DFT results

Compound, Symmetry, Case, Method, Remark, Result, measured
CoNiCu4, R-3m, -, PBEsol, -, magnetic moment 0.3 μB per atom, -
orthorhombic CCo2S, "Pmn2_1, #31", -, PBE, -, atomic volume 11 Å^3/atom, -
orthorhombic Na2NbO6Ta, "Pmm2, #25", -, HSE06@PBE, -, calculated smallest direct gap 4.024 eV, -
orthorhombic P2TaV, "Pmm2, #25", -, PBEsol, doubtful, Fermi velocity averaged over the Fermi surface 2.809 10⁵ m/s, -
tetragonal As2CaPd2, "I4/mmm, #139", -, SevenNet-l3i5 (machine-learned potential), -, minimum optical phonon frequency ω_min at the Γ point (imaginary modes negative) 14.55 1/cm, -
BiTeCl, P63mc, -, r²SCAN+D3(BJ), -, orientationally averaged effective hole mass (harmonic average) 0.816 m0, -
monoclinic InN2Sc, "C2/m, #12", +4.5% biaxial strain parallel to (001), mBJ, -, electron effective mass 0.23 m0, -
tetragonal Al2LuO6Y, "I-42m, #121", pressurized to 10 GPa, PBE, -, minimum optical phonon frequency ω_min at the Γ point (imaginary modes negative) -187.4 1/cm, -
IrCo3, Cmmm, -3% biaxial strain in the (001) plane, PBEsol, -, magnetic moment 1.0 μB per atom, -
La2O3, P6/mmm, -1% biaxial strain in the (0001) plane, r²SCAN, -, calculated band-gap energy 1.9 eV, unstrained La2O3 (P-3m1): band gap 5.7 eV
S2Se2SnV, -, 2D slab, PET-OMat-S (machine-learned potential), -, E_f -0.5 eV atom⁻¹, -
monoclinic Ga3N8V3, "Pm, #6", -1.5% [001] uniaxial strain, PBEsol, -, lattice parameter a 7.721 Å; lattice constant b 3.195 Å; c 7.841 Å; mass per unit volume 4.550 g/cm^3; mean NN distance 1.821 Å; minimum distance from Ga to its nearest neighbors 1.888 Å, -